Computed values

We ran DD-RSH-CAM on hydrogen in an interstitial position in ZrHf₃O₈ [#2] and found that its transition level above valence band (+1/-1) is 4.71 eV and its transition level below conduction band (+1/-1) is 1.86 eV.
We ran HSE on a (102) slab of ZnPtC₄N₄ [#132] (top layer N (out of CN), then C (out of CN) and CN, from the bulk band edges) and found that its ionization energy is 8.21 eV.
When a gallium vacancy defect in GaCuSeS [#24] is calculated with r2SCAN with HSE06 band edges (remark: further charges may be stable), the transition level above valence band (-2/-3) is 0.87 eV and the transition level below conduction band (-2/-3) is 0.88 eV.
When In₂Ag₂Se₃S [#5] is calculated with r2SCAN+rVV10, the nearest neighbours (Ag–S) is 2.49 Å, the nearest neighbours (In–S) is 2.50 Å and the nearest neighbours (In–Se) is 2.59 Å.